r2SCAN+rVV10 gives As2 Cd2 Sr1 [P63/mmc] a volumetric mass density of 5.97 g/cm³, a formation energy ΔEcp relative to the most competing phases of 43 meV/atom and a cohesion energy of 2.88 eV/atom.

r2SCAN meta-GGA gives S9 Sc8 Se3 Tl1 [Pm] a formation enthalpy of -2.03 eV/atom.

r2SCAN meta-GGA gives O2 Pb3 Y2 [I4/mmm] a volumetric mass density of 8.94 g/cm³, a formation energy ΔEcp relative to the most competing phases of 44 meV/atom, a cohesion energy of 5.15 eV/atom and a total DOS at the Fermi energy of 0.23 per eV per atom.

r2SCAN meta-GGA gives the V_Pt^0 defect in Fe2P-type Pt2Ge a total magnetic moment difference (cell with one vacancy minus perfect cell) of 0.00 μ_B.

r2SCAN meta-GGA gives Al3 As4 Mn1 [P-43m] a maximum local magnetic moment of 3.91 μ_B, a net magnetization of 0.25 T, an absolute spin polarisation at the Fermi level of 100 % and an energy of the lowest non-ferromagnetic order relative to the ferromagnetic state of 9 meV per magnetic atom.

r2SCAN meta-GGA predicts that Sr8Ru15P16 [P-4m2] has a volumetric mass density of 6.16 g/cm³, a formation energy ΔEcp relative to the most competing phases of 26 meV/atom, a cohesion energy of 5.20 eV/atom and a total DOS at the Fermi energy of 0.42 per eV per atom.

r2SCAN meta-GGA predicts that Al4 Co1 Na1 [Pmma] has a mean atomic volume of 17.0 Å3/atom.

r2SCAN meta-GGA predicts that a Li1 Mo3 N2 O2(20-1) slab [P21/m] (remark: perhaps lowered by a distortion) has a surface formation energy of 2.23 J/m².

r2SCAN+rVV10 predicts that Cs1 Ge3 Rh4 [R-3m] has a magnetic moment per atom of 0.00 μB per atom.

r2SCAN meta-GGA predicts that C8 Er1 Mo15 [Cm] has a bulk modulus of 271 GPa.

HSE06 hybrid DFT predicts that Al4 La2 O9 [Pbam] has a calculated VBM–CBM gap of 5.30 eV.

r2SCAN+rVV10 gives the (010) surface of Ag2Bi2SeS3 [Imm2] (remark: the crystal distorts in a learned potential) a depth of the conduction band minimum below the vacuum level in semilocal DFT of 4.16 eV and an ionisation potential from a semi-local functional of 4.35 eV.

r2SCAN meta-GGA predicts that an Al2 Hg1 Li2 S5(31-1) slab [C2] has a surface formation energy of 0.55 J/m².

r2SCAN+rVV10 gives In1 Te2 Th3 [Cmcm] a formation enthalpy of -0.97 eV/atom.

r2SCAN meta-GGA predicts that ordered inverse spinel Mg2VO4 [P4122] has a mean atomic volume of 10.5 Å3/atom.

r2SCAN meta-GGA predicts that Nb4 Pb2 Ta19 [I4/m] has a magnetic moment per atom of 0.00 μB per atom.